Simulation summary

According to r²SCAN, an O atom (bonded to 2 In and 2 Zn; 3.42 Å from the defect) at interstitial H (charge -1; as a hydroxyl; nearest metals Ga at 2.3 Å, Ga at 2.4 Å, Zn at 2.4 Å, In at 2.6 Å and Zn at 2.7 Å) in glassy InGaZnO4 (remark: not checked against measurements; a learned potential made the glass; it may ionize in a larger cell; metals trap two of the electrons, and in HSE06 such forms are almost never as stable as charge +1; includes a lasting rearrangement of the glass; without the cell's charged background, about 0.2 eV higher per unit of positive charge; with the core hole its sign may differ) has an initial-state chemical shift of the O 1s binding energy from its mean in the defect-free film of -0.20 eV and an initial-state oxygen 1s core-electron binding energy minus that of the same atom without the defect of 0.10 eV.
At the r²SCAN level, an O atom (bonded to 1 In and 2 Ga; 3.35 Å from the defect) at an O vacancy (charge 0; the missing O was bonded to 2 Ga and 1 Zn; nearest metals Zn at 1.5 Å, Ga at 1.6 Å, Ga at 2.3 Å, Ga at 2.5 Å and Ga at 3.4 Å) in amorphous oxide with a metal composition of In:Ga:Zn = 2:1:1 (remark: not checked against measurements; a learned potential made the glass; with the core hole its sign may differ) shows an initial-state chemical shift of the O 1s binding energy from its mean in the defect-free film of -0.09 eV and an initial-state oxygen 1s core-electron binding energy minus that of the same atom without the defect of 0.08 eV.